{"formula": "HfAsTe", "sg": "Immm", "case": "(010) surface", "xc": "r²SCAN+rVV10", "E_surf [J/m^2]": 0.75}
{"formula": "PuPt", "sg": "Cmcm", "xc": "DFT (r2SCAN)", "G [GPa]": 30, "Young's modulus E [GPa]": 82}
{"formula": "Zr16CoSi7", "sg": "I422", "xc": "DFT (r2SCAN)", "volumetric mass density [g/cm3]": 6.13, "energy relative to competing phases [meV per atom]": 29, "cohesion energy [eV atom⁻¹]": 6.07, "DOS at EF [per eV per atom]": 0.63}
{"formula": "monoclinic CeTaO4", "sg": "P21/c", "xc": "DFT (r2SCAN)", "G [GPa]": 61, "Young's modulus E [GPa]": 161}
{"formula": "TaW4(11-20) surface", "sg": "R-3m", "xc": "DFT (r2SCAN)", "E_surf [J/m^2]": 3.39}
{"formula": "Bi4Ge3O12", "sg": "I-43d", "case": "(110) surface", "xc": "DFT (r2SCAN)", "E_surf [J/m^2]": 0.77}
{"formula": "ZrTi4Be5(201) surface", "sg": "P4/mmm", "xc": "DFT (r2SCAN)", "E_surf [J/m^2]": 2.65}
{"formula": "Sc5Sb4S", "sg": "I4/mmm", "case": "(001) surface", "xc": "the study of adsorption in BEEF-vdW (on RPBE's structures)", "BEEF-vdW ensemble uncertainty in the O adsorption energy [eV]": 0.33}
{"formula": "Ir3Ge4(011) surface", "sg": "Pnma", "xc": "DFT (r2SCAN)", "workfunction [eV]": 4.77}
{"formula": "Ag5Au4", "sg": "I4/mmm", "xc": "DFT (r2SCAN)", "theoretical band gap [eV]": 0.00}
{"formula": "ScNiZn", "sg": "Cmcm", "case": "(130) surface, no spin", "xc": "DFT (r2SCAN)", "E_surf [J/m^2]": 1.49}
{"formula": "PdSiSe3", "sg": "C2/m", "case": "P_i defect", "xc": "r²SCAN+rVV10, against HSE06's band edges", "EC − ED [eV]": 1.36, "acceptor level above the VBM [eV]": 1.21, "depth of the defect's deepest level from the nearer band edge [eV]": 0.62}
{"formula": "Ni2SnO4", "sg": "Fd-3m", "xc": "r²SCAN+U", "theoretical band gap [eV]": 1.31}
{"formula": "paulmooreite (Pb2As2O5)", "xc": "DD-r²SCANH with spin-orbit coupling", "theoretical band gap [eV]": 4.46}
{"formula": "orthorhombic LaGaO3", "xc": "an optimally tuned hybrid (PBE-based)", "tuned short-range exact-exchange mixing parameter [%]": 24.5, "Wannier spread Ω of the orbital used for tuning [Å²]": 1.46}
{"formula": "CrZr31N32", "sg": "Pm-3m", "xc": "DFT (PBEsol)", "ΔHf [eV atom⁻¹]": -1.88}
{"formula": "Cs7Fe4F15", "sg": "P21/c", "xc": "r²SCAN+U", "largest atomic magnetic moment [μ_B]": 3.41, "μ_0M_s [T]": 0.00, "energy of the lowest non-ferromagnetic order relative to the ferromagnetic state [meV per magnetic atom]": -10}
{"formula": "Hf4ON(10-1) surface", "sg": "P21/c", "xc": "DFT (r2SCAN)", "workfunction [eV]": 3.80}
{"formula": "Co3Ga2", "sg": "P4/mmm", "xc": "DFT (r2SCAN)", "ΔE for the lowest-energy site swap of two unlike atoms [eV]": 0.07}
{"formula": "InAlBi2(102) surface", "sg": "I-42d", "xc": "DFT (r2SCAN)", "remark": "on (102), O next to Al, H to Bi", "r2SCAN E_act for H2O_ads dissociation [eV]": 0.91, "ΔE‡_diss from H2O(g) (r²SCAN) [eV]": 0.01, "adsorption energy ΔE_ads of H2O dissociated into neighboring fragments, calculated with r2SCAN [eV]": -0.82, "ETS for H2O dissociation in r2SCAN [eV]": 0.008}
{"formula": "CuSeCN", "sg": "R3m", "xc": "DFT (r2SCAN)", "ΔHf [eV atom⁻¹]": 0.26}
{"formula": "spinel CoRh2O4", "xc": "r²SCAN+U", "volumetric mass density [g/cm3]": 7.04, "energy relative to competing phases [meV per atom]": -44}
{"formula": "Sc5Ge2Te2(100) surface", "sg": "Cmce", "xc": "DFT (PBEsol)", "workfunction [eV]": 3.77}
{"formula": "ScHfSb", "sg": "P4/nmm", "xc": "DFT (r2SCAN)", "area-weighted mean surface energy from the Wulff construction [J/m^2]": 1.14, "surface area fraction of the dominant form on the equilibrium crystal shape [%]": 35, "flatness of the equilibrium crystal shape": 1.5, "elongation of the equilibrium crystal shape": 1, "Wulff shape sphericity Ψ": 0.90, "nanoparticle formation energy (size 5 nm) [eV atom⁻¹]": -0.538}
{"formula": "GdSb2O4I", "sg": "P4/mmm", "xc": "DFT (r2SCAN)", "ΔHf [eV atom⁻¹]": -2.01}
{"formula": "Ba2MgP2(150) surface", "sg": "Cmc21", "xc": "r²SCAN+rVV10", "E_surf [J/m^2]": 0.78}
{"formula": "Bi4Te5S", "sg": "R-3m", "xc": "r²SCAN+rVV10", "area-weighted mean surface energy from the Wulff construction [J/m^2]": 0.28, "surface area fraction of the dominant form on the equilibrium crystal shape [%]": 53, "flatness of the equilibrium crystal shape": 2.86, "elongation of the equilibrium crystal shape": 1, "nanoparticle formation energy (size 5 nm) [eV atom⁻¹]": -0.209}
{"formula": "Sr3Hg2Sn3(010) surface", "sg": "Cmcm", "xc": "DFT (r2SCAN)", "remark": "on (010), next to Sn and Sr", "r2SCAN E_act for H2_ads dissociation [eV]": 0.77, "ΔE‡_diss from H2(g) (r²SCAN) [eV]": 0.68, "adsorption energy ΔE_ads of H2 dissociated into neighboring fragments, calculated with r2SCAN [eV]": 0.58, "ETS for H2 dissociation in r2SCAN [eV]": 0.68}
{"formula": "KLiSe2O7", "sg": "P-1", "xc": "DFT (r2SCAN)", "ΔHf [eV atom⁻¹]": -1.20}
{"formula": "ScGaN2", "sg": "Pna21", "xc": "hybrid DFT (HSE06)", "n-type Fermi surface complexity factor Nv*K* from HSE06": 2.9, "effective mass m* of electrons along the axis of smallest mass from the HSE06 hybrid functional [m0]": 0.75, "HSE06 conduction-band effective mass in the heavy-mass direction [m0]": 2.11, "HSE06 minimum direct CB1–CB2 splitting near the CBM [eV]": 0.01, "assured Fermi surface complexity factor for electrons from HSE06": 2.7, "assured HSE06 electron DOS effective mass [m0]": 1.97}
{"formula": "La5Sb4I", "sg": "Immm", "xc": "r²SCAN+rVV10", "ΔHf [eV atom⁻¹]": -1.50}
{"formula": "CsSbTe2(01-12) surface", "sg": "R-3m", "xc": "r²SCAN+rVV10", "E_surf [J/m^2]": 0.28}